Calculated properties

| Formula | Space group | Method | Result | lab value |
|---|---|---|---|---|
| orthorhombic ScTi4N5 (scandium titanium nitride) | Immm, #71 | r2SCAN | ρ_calc 5.19 g/cm3; decomposition energy (negative if stable) 13 meV per atom; cohesive energy 6.64 eV per atom; DOS(EF) 0.37 per eV per atom | - |
| monoclinic Rb3FeO3 (rubidium iron oxide) | C2/m, #12 | r2SCAN+U | ρ_calc 4.23 g/cm3; decomposition energy (negative if stable) -1 meV per atom | - |
| rhombohedral Mn3TeO6 | R-3, #148 | r2SCAN+U | ρ_calc 5.28 g/cm3; decomposition energy (negative if stable) 9 meV per atom | density = 5.31 g/cm³ (Mg3TeO6 type, X-ray density) |
| Hg2Nb2O7 pyrochlore | - | r2SCAN | ρ_calc 8.06 g/cm3; decomposition energy (negative if stable) -11 meV per atom; cohesive energy 5.06 eV per atom | - |
| Rb2MoO4 | Pnma | r2SCAN+U | ρ_calc 3.83 g/cm3; decomposition energy (negative if stable) 8 meV per atom | density = 3.831 g/cm³ (II, orthorhombic, Pmcn setting, X-ray powder diffraction) |
| hexagonal intermetallic ThCo2Ga3 | P6/mmm, #191 | r2SCAN | ρ_calc 9.67 g/cm3; decomposition energy (negative if stable) 57 meV per atom; cohesive energy 4.36 eV per atom; DOS(EF) 0.58 per eV per atom | - |
| orthorhombic Nb3Cl7 (niobium chloride) | Cmce, #64 | r2SCAN+rVV10 | ρ_calc 3.84 g/cm3; decomposition energy (negative if stable) -11 meV per atom; cohesive energy 4.55 eV per atom | density = 3.78 g/cm³ |
| monoclinic Na2VO3 (sodium vanadium oxide) | C2/c, #15 | r2SCAN | ρ_calc 3.74 g/cm3; decomposition energy (negative if stable) 72 meV per atom; cohesive energy 4.85 eV per atom | - |